{"compound": "SbCuTe2", "space_group": "P2_1/m", "method": "r²SCAN", "mass density [g/cm3]": 6.053, "mean NN distance [Å]": 2.724, "lattice parameter a [Å]": 7.655, "b-axis lattice constant [Å]": 4.253, "lattice constant c [Å]": 8.056, "conventional unit cell angle β [degrees]": 112.8}
{"compound": "LaPt3Ge", "space_group": "P4mm", "method": "GGA-PBEsol", "mass density [g/cm3]": 14.02, "mean NN distance [Å]": 2.541, "lattice parameter a [Å]": 4.102, "lattice constant c [Å]": 5.610, "⟨d⟩ from the La site to its 8 NNs [Å]": 3.156}
{"compound": "CsNa2VSe4", "space_group": "I-42m", "method": "HSE", "mass density [g/cm3]": 3.512, "mean NN distance [Å]": 2.613, "lattice parameter a [Å]": 7.500, "lattice constant c [Å]": 9.174, "⟨d⟩ from the Cs site to its 8 NNs [Å]": 3.729}
{"compound": "ordered Zn0.5Hg0.5S0.25Se0.75", "space_group": "P3m1", "method": "GGA-PBEsol", "mass density [g/cm3]": 6.723, "mean NN distance [Å]": 2.456, "lattice parameter a [Å]": 4.103, "lattice constant c [Å]": 13.57, "⟨d⟩ from the Zn site to its 4 NNs [Å]": 2.458}
{"compound": "Sn5Se4Te", "space_group": "Immm", "method": "r²SCAN", "mass density [g/cm3]": 6.088, "mean NN distance [Å]": 3.014, "lattice parameter a [Å]": 4.305, "b-axis lattice constant [Å]": 6.109, "lattice constant c [Å]": 21.51, "⟨d⟩ from the Sn site to its 6 NNs [Å]": 3.048}
{"compound": "ordered MgHf0.5Zr0.5Sb2", "space_group": "P2/m", "method": "r²SCAN", "mass density [g/cm3]": 6.518, "mean NN distance [Å]": 2.935, "lattice parameter a [Å]": 7.145, "b-axis lattice constant [Å]": 4.110, "lattice constant c [Å]": 7.375, "conventional unit cell angle β [degrees]": 108.7}
{"compound": "Cu4Al", "space_group": "I4/m", "method": "r²SCAN", "mass density [g/cm3]": 7.812, "mean NN distance [Å]": 2.556, "lattice parameter a [Å]": 5.764, "lattice constant c [Å]": 3.597, "⟨d⟩ from the Cu site to its 12 NNs [Å]": 2.566}
{"compound": "TaZr3Co4", "space_group": "Pmmm", "method": "GGA-PBEsol", "mass density [g/cm3]": 9.497, "mean NN distance [Å]": 2.611, "lattice parameter a [Å]": 3.064, "b-axis lattice constant [Å]": 4.357, "lattice constant c [Å]": 9.041, "⟨d⟩ from the Ta site to its 8 NNs [Å]": 2.589}